r2SCAN+rVV10 gives the reaction [C4H7O]* + MoOCl4 → Cl* + [C4H7O]MoOCl3* at a full inhibitor layer of butanal (bound by butanal → C4H7O* + ½ H2; 4.0 per nm²) on clean W(110) (simulation cell cross-section 1.48 nm²) (remark: not checked against measurements) a reaction energy with the products still adsorbed, referenced to the separated reactants of -1.98 eV.

optB88-vdW//r2SCAN+rVV10 gives the reaction aniline → NHPh* + H* (by N-H scission) on hydroxylated m-ZrO2(-111) surface (4.5 bridging OH/nm²) (simulation cell cross-section 1.33 nm²) (remark: not checked against measurements) a reaction energy with the products still adsorbed, referenced to the separated reactants of -0.76 eV.